Calculated properties

| compound | space group | case | theory | remark | result |
|---|---|---|---|---|---|
| YPt3As | I4mm | (100) surface, 10.0 Å film | DFT (PBEsol) | - | DOS within ~0.2 eV of E_F 0.636 states/eV per atom |
| monoclinic IrIn(100) | C2/m, no. 12 | 17.4 Å thick film | PET-MAD-S 1.6 (machine-learned potential) | doubtful: the cells may differ in a second way, such as a distortion that only some of them made, so their differences needn't come from the stated change | surface energy σ 1.68 J/m2 |
| tetragonal Zn5S4Te(100) | I-4, no. 82 | 13.0 Å thick film | DFT (PBEsol) | - | calculated E_gap 1.62 eV |
| hexagonal YNi2Ga | P6_3/mmc, no. 194 | C_i[0], 32-atom host supercell | WC | - | DOS within ~0.4 eV of E_F 0.613 states/eV per atom |
| monoclinic La2NiTiO6(010) | P2_1/c, no. 14 | 5.5 Å thick film | DFT (PBEsol) | - | surface energy σ 1.11 J/m2 |
| trigonal Ba5Ta4O15 | P-3m1, no. 164 | - | hybrid DFT (HSE06) | - | heat of formation -3.16 eV/atom |
| rhombohedral Sc4Rh2Ga | R-3m, no. 166 | Zn_Ga, 1 in every 4 substituted | hybrid DFT (HSE06) | - | DOS within ~0.4 eV of E_F 0.454 states/eV per atom |
| rhombohedral BaCuZn2 | R-3m, no. 166 | Cu_i[0], 32-atom supercell, referenced to the pure elements | DFT (r2SCAN) | - | ΔE_f 0.43 eV |
| post-perovskite MgGeO3 | Cmcm | In substituting for Ge, 8.33% In | r²SCAN+D3(BJ) | - | total spin magnetic moment of the cell 1 Bohr magnetons; maximum spin magnetic moment on a single atom 0.095 Bohr magnetons |
| HfZr4NbN6 | P3m1 | - | DFT (PBEsol) | - | DOS within ~0.4 eV of E_F 0.336 states/eV per atom |
| orthorhombic Zn2PN3 | Cmc2_1, no. 36 | Sb_N (next to 1 P), 1 in every 18 substituted | vdW-DF-C09 | doubtful: it includes the strain energy of another functional's geometry | substitution energy 6.46 eV |
| orthorhombic Cr2B(010) | - | 7.3 Å thick film | r²SCAN+rVV10 | doubtful: it includes the strain energy of another functional's geometry | surface energy σ 4.12 J/m2 |